DFT results

Within HISS, interstitial H near the interface of Al2SiO5 on GaN(0001) (3.9 Å into the GaN from interface 1, the Ga face, (0001), of GaN against Al2SiO5, bonded to 1 N at charge +1, bonded to 3 Ga at charge -1) (remark: one site in one model; its depth differs with its charge; the same calculation in HSE06 missed its lab check) is found to have a transition level above valence band of GaN (+1/-1) of 3.33 eV.